First-principles data

MoSi7C8 (R3m), +0.5% uniaxial strain along [0001]; r²SCAN; lattice parameter a: 3.086 Å; cell length c: 62.24 Å; theoretical density: 3.773 g/cc; mean distance to the closest neighbouring atom: 1.896 Å; shortest Mo–neighbor distance in the first coordination shell: 2.012 Å; longest Mo bond length in the first coordination shell: 2.122 Å
orthorhombic NaLiFeF₄ (Imma, No. 74); PBE+U; lattice parameter a: 6.370 Å; b-axis length: 6.512 Å; cell length c: 8.737 Å
orthorhombic Ta₃NbC₄ (Cmmm, No. 65), uniaxial strain ε = -2% along [010]; GGA-PBE; lattice parameter a: 6.354 Å; b-axis length: 8.770 Å; cell length c: 3.180 Å; theoretical density: 12.81 g/cc; mean distance to the closest neighbouring atom: 2.191 Å; shortest C–neighbor distance in the first coordination shell: 2.185 Å
orthorhombic TiWAl₄ (Amm2, No. 38), uniaxial strain ε = +2% along [001]; GGA-PBEsol; lattice parameter a: 3.963 Å; b-axis length: 3.822 Å; cell length c: 12.09 Å; theoretical density: 6.158 g/cc; mean distance to the closest neighbouring atom: 2.681 Å; shortest Ti–neighbor distance in the first coordination shell: 2.711 Å